Simulation summary

layered hexagonal (held flat) GaN with Lu on 8.33% of the cation sites, clamped to the wurtzite phase's (0001) plane at -1% biaxial strain, one quasi-random Ga44Lu4N48 cell; r²SCAN+rVV10; mean Bader charge of Ga: 1.68 e; mean Bader charge of Lu: 1.97 e; mean Bader charge of N: -1.70 e